Within PBEsol ΔSCF on r2SCAN+rVV10 geometries, a C atom (bonded to 3 H and C) of intact adsorbed EtOH on bare Si0.5Ge0.5(100) slab with surface dimers buckled in a p(2 × 2) pattern (0.82 nm⁻² coverage) (remark: one random arrangement of the alloy) is found to have an EB(C 1s) (adsorbate-free surface E_vac = 0, calibrated to one experimental line) of 290.66 eV.

Within HSE06, a Si atom (bonded to 4 O at 1.60 to 1.65 Å; 3.0 Å from the defect's centre; 1.0 Å into the amorphous SiO2 from the interface) at an O vacancy with 2 La in place of Hf and Zr beside it (charge 0; 0.8 Å into the orthorhombic Hf0.5Zr0.5O2 from the interface) in a stack of amorphous SiO2 with an orthorhombic Hf0.5Zr0.5O2(100) overlayer (remark: one small model of the interface; the alloy is an ordered stand-in; includes a wider rearrangement of the stack; atoms move off their sites) is found to have a silicon partial atomic charge (IAO scheme, ground state) of 1.75 e.

Within RPBE, diffusion of F along the fcc Rh Σ5 (210)[001] symmetric tilt GB (remark: the same calculation in r2SCAN missed its lab check) is found to have an E_segr vs the solute in its ground-state site in bulk Rh (<0 = bound) of -1.23 eV.

A defect pair of a Be-for-Ga substitution and Li in an interstitial position (Be_Ga–Li_i) in gallium nitride (GaN) (charge 0, atom: Li with 5 N at 1.88 to 2.29 Å, 1 Be at 2.10 Å and 5 Ga at 2.27 to 2.61 Å, part of the defect) was studied in r2SCAN, where its ground-state Bader charge of Li equals 0.81 e.

the aqueous cleavage of the Si-N bond of Si(OSiH3)3-NHSiH3 (a cluster model of silicon oxynitride) by H2PO4⁻ (3 further explicit waters, etchant at 1 mol/L, associative path) was studied in r2SCAN-D4/SMD//B3LYP-D4 (remark: this method missed its lab check), where its G(reactant complex) − G(separated reactants) at 25 °C equals 25.5 kJ mol⁻¹, its ΔG‡(TS1) vs. separated reactants (Si–O formation, 25 °C) equals 42.9 kJ mol⁻¹, its free-energy difference at 25 °C (first intermediate, an adduct, minus separated reactants) equals 32.0 kJ mol⁻¹, its relative Gibbs energy of TS2 (2 H transfers, 25 °C, separated reactants = 0) equals 54.3 kJ mol⁻¹, its relative Gibbs energy of the adduct INT2 (25 °C, separated reactants as zero) equals 11.8 kJ mol⁻¹ and its Gibbs free energy change from the isolated reactants to transition state 3 (silicon–nitrogen bond scission) at 25 °C equals 22.8 kJ mol⁻¹.

Within optB86b-vdW, monolayer ZrSSe on monolayer HfSe2, S-Zr-Se from the bottom, in AbC CbA stacking (stacking written from the bottom layer up, anion sites capitalized, lattice mismatch fully accommodated by strain) (remark: not checked against measurements) is found to have an electrostatic potential of the top vacuum region relative to the bottom one of -109.4 mV.

Ir at the Bi position in Aurivillius-phase strontium bismuth tantalum oxide (Cmc21) (using elemental reference phases for the atomic chemical potentials) was studied in r2SCAN with HSE06 band edges (remark: not checked against measurements), where its ΔHf (EF = E_VBM + Eg/2) equals 3.53 eV and its stable charge state q at midgap EF equals 1 e.

Within PBEsol on r2SCAN geometries, Ca diffusion via vacancies in cubic platinum dialuminide (PtAl2) (Fm-3m, cubic) (on the Al sublattice, in a pair with one Al vacancy) (remark: not checked against measurements) is found to have a solute–vacancy binding energy (positive = attractive) of 0.78 eV.

An In atom (neighbours O at 2.13, 2.17, 2.19, 2.22 and 2.33 Å; H at 1.91 Å; nearest metal In at 3.25 Å; 1.91 Å from the defect) at an O vacancy holding one H (charge +1; as H on metal; the missing O was bonded to 4 In; nearest metals In at 2.1 Å, In at 2.1 Å, In at 2.4 Å, In at 2.5 Å and In at 3.5 Å) in amorphous In2O3 (a-In2O3) was studied in HSE06 on r2SCAN geometries (remark: such values missed their lab check, which had only other elements; a learned potential made the glass), where its indium-115 quadrupolar coupling C_Q equals -160 MHz and its quadrupolar asymmetry equals 0.79.

Within r2SCAN molecular dynamics, one impact of a neutral 15 eV Ar atom on a-Al2O3 with F (reconstructed) (impinging normally, impact parameters 1.32 Å (F, 0.7 Å above the top) and 1.45 Å (Al, 0.5 Å below the top), slab 0 K, at the peak-force instant for the projectile) (remark: one trajectory, not a mean; a learned potential made the glass) is found to have a force on the incident particle of 10.4 eV/Å, an internuclear distance between the projectile and the closest O atom of 2.00 Å, a depth z of the projectile (z = 0 at the topmost host atom, z > 0 below) of -0.45 Å and a kinetic energy (KE) of the impinging particle of 5.04 eV.

Within B3LYP-D4/C-PCM, the first transition state in the aqueous oxidation of the Si-Si bond of SiH(SiH3)(OH)-SiH3 (a cluster model of silicon) by H2O2 with HCl (3 further explicit waters, etchant at 1 mol/L, its parts already together, multistep oxidation; at this point: Si-O forms and 2 H transfers) is found to have a Si–Si_LG distance (LG: leaving group) of 2.344 Å, an abs(ν_imag) of 460 cm⁻¹, a length of the partially formed Si-O bond of 1.911 Å and a ∠(forming bond, bond to LG) of 95 °.

An Au-for-Ga substitution (Au_Ga) in gallium arsenide (GaAs) (charge -2, atom: Ga with 4 As at 2.41 to 2.47 Å, 4.0 Å from the defect) was studied in r2SCAN, where its ground-state Bader charge of Ga equals 0.65 e and its Ga Bader charge variation ΔQ with respect to the perfect lattice equals -0.02 e.

Within PBEsol, Sn6 cluster on Pt(111) (lowest-lying isomer found, unreacted with the support) (remark: the same calculation in r2SCAN+rVV10 missed its lab check; a larger cell may hold a lower, longer shape) is found to have a binding energy per atom relative to isolated adatoms (positive = bound) of -0.38 eV, an adatom detachment energy (one atom, final state an isolated adatom) of -0.93 eV, an energy to split into supported clusters of 4 and 2 atoms of -1.13 eV and an energy to split into supported clusters of 3 and 3 atoms of -1.21 eV.

Within HSE06, a defect pair of a Si-for-Ga substitution and a Si-for-Ga substitution (Si_Ga–Si_Ga) in gallium phosphide (GaP) (charge +1, spin 1/2, about C2v symmetry, nucleus: P with 2 Si at 2.30 to 2.31 Å and 2 Ga at 2.42 Å, 2.3 Å from the atom with the most spin) (remark: the isotropic part lacks core polarization) is found to have a ³¹P principal hyperfine coupling constant (smallest in magnitude) of 705 MHz, a ³¹P A-tensor principal component of second-largest magnitude of 749 MHz and a largest-magnitude eigenvalue of A(³¹P) of 792 MHz.

Within r2SCAN+rVV10, Pt(MeCp)Me3 adsorbed on chlorinated rutile TiO2(110), with 2.6 terminal Cl and 2.6 bridging Cl per nm² (0.87 intact molecules per nm²) is found to have a closest bonding distance of adsorbate C to surface Ti of 2.61 Å, a largest-magnitude change in Pt-C bond length on adsorption (signed) of 0.046 Å and a largest adsorption-induced change in C-C bond length of 0.031 Å.

Within r2SCAN on HSE06 geometries, a defect pair of a substitutional In dopant and a substitutional Te dopant (In_Si–Te_Si) in silicon (Si) (charge 0, spin 1/2, about C3v symmetry, nucleus: Si with 4 Si at 2.35 to 2.36 Å, 3.63 Å from the atom with the most spin, mean of 6 alike) (remark: the cell is far too small for this state) is found to have a spin-up minus spin-down electron count in the atom's Voronoi cell of 0.011 electrons.

Within r2SCAN+rVV10, the reaction Si-C + CH3OH → Si-OCH3 + H-C of one molecule with one Si-C bond in a-SiBCN containing 8 at.% H (Si28B24N54C8H10 cell) (post-reaction structure, single representative site, starting from Si-C length 1.81 Å, attacked Si coordination 2 N + 2 C, leaving C coordination 2 B + 2 Si, angles at C of 81, 104 and 132 deg to the bond) (remark: the glass is a bond-switching model; other bonds change too; the attacked bond doesn't fully break) is found to have a Si–C distance (attacked atom to leaving atom) of 2.01 Å, a distance of the molecule's oxygen atom from the attacked silicon atom of 1.81 Å, a distance between the attacking molecule's oxygen and the transferring hydrogen of 1.99 Å and a r(leaving C···transferred H) of 1.10 Å.

Within PBEsol on HSE06 geometries, a defect pair of a C-for-O substitution and a La-for-Hf substitution (C_O–La_Hf) in monoclinic hafnium oxide (P21/c, monoclinic) (charge -2, spin 1/2, on the O site with 4 Hf at a mean 2.20 Å, about C1 symmetry, nucleus: O with 4 Hf at 2.09 to 2.34 Å, 2.65 Å from the atom with the most spin) (remark: the sign means little, as η is near 1) is found to have a nuclear quadrupole coupling constant of ¹⁷O of -0.88 MHz.

the aqueous cleavage of the Si-Si bond of SiHF2-SiH3 (a cluster model of silicon) by HF with H3O⁺ (3 further explicit waters, etchant at 1 mol/L, its parts already together, associative path) was studied in r2SCAN-D4/SMD//B3LYP-D4 (remark: this method missed its lab check), where its Gibbs free energy barrier at 25 °C (largest rise from the reactants or any preceding minimum) equals 107.9 kJ mol⁻¹ and its log10(k_Eyring/s⁻¹) per bond at 25 °C with 1 mol/L pre-associated etchant equals -6.1.

A defect pair of a Zr-for-Al substitution and the N self-interstitial (Zr_Al–N_i) in aluminum nitride (AlN) (charge 0, Cs symmetry, local vibrational mode: the only one) was studied in r2SCAN, where its squared amplitude of the normalized mass-weighted eigenvector on one N atom at a distance of 1.48 Å from the defect N equals 0.46, its fraction of the mode's kinetic energy localized on the defect's N atom equals 0.45, its fraction of the mode's kinetic energy on one Al atom 1.78 Å from the defect N atom equals 0.03 and its angle of the mode eigenvector to the crystallographic c axis at the defect's nitrogen atom equals 77 °.

Ca adatom on free-standing single-layer 1T-PtSe2 with a V_Pt monovacancy was studied in rev-vdW-DF2 on r2SCAN+rVV10 geometries (remark: not checked against measurements; the atom pulls one of the sheet's from its place; leaving the opening costs more), where its Ea for penetration of the sheet from above, from the landing site equals 1.62 eV and its permeation barrier through the sheet from the lower side, relative to the adsorption site where the atom lands equals 1.46 eV.

Interstitial H paired with Pt substituting for Ni in orthorhombic nickel monosilicide (NiSi) (Pnma, orthorhombic) (MnP structure type, 96-site supercell model, r = 2.18 Å, 1 common host neighbor, H next to 2 Ni and 2 Si) was studied in PBEsol on rescaled r2SCAN geometries (remark: not checked against measurements), where its binding energy of the complex (positive if association is favoured) equals -0.251 eV.

Within r2SCAN, a substitutional chlorine impurity (Cl_O) in an amorphous oxide of Ga and Zn in the atomic ratio 1:2 (site-averaged value) (remark: a learned potential made the glass; not checked against measurements; some of its traps are shallow in r2SCAN, and may ionise in a larger cell) is found to have a (+/−) thermodynamic transition level below the conduction band edge of -0.60 eV.

Within HISS, an O vacancy with 2 N in place of 2 O beside it near the interface of Al2SiO5 on GaN(0001) (0.8 Å from the Ga-face GaN (0001) interface (interface 1) into the amorphous Al2SiO5) (remark: one site in one model; a metastable level in HSE06; involves a charge at which two N have bonded as N2 or its anion; the defect moves or rebonds away from this site; includes a wider rearrangement of the stack; an unsure charge correction; the same calculation in HSE06 missed its lab check) is found to have an Et − Ev (+3/+2), GaN of 2.81 eV.